DFT results

Pd9Sb3Y2 (space group #15) was studied in r2SCAN meta-GGA, where its Y 4d PDOS at EF (states/eV/Y atom) equals 0.42, its Pd 4d PDOS at EF (states/eV/Pd atom) equals 0.25, its Sb 5s PDOS at EF (states/eV/Sb atom) equals 0.049 and its Sb 5p PDOS at EF (states/eV/Sb atom) equals 0.45.